Computed values

| formula | space group | system | method | volume in PBE+D3 [Å³ per atom] | lattice energy in PBE+D3 [kJ/mol] | lattice energy in PBE+D3, without its dispersion term [kJ/mol] |
|---|---|---|---|---|---|---|
| POF3 | P-3m1 | parts: molecules | PBE+D3 | 15.80 | 38.9 | 12.0 |